According to HSE06, Gd$_\text{Hf}$ in CdI2-type hafnium disulphide has a shortest Gd–S separation, defect charge -1 of 2.69 Å and a Δr(Gd) from the lattice site, q = -1 of 0.01 Å.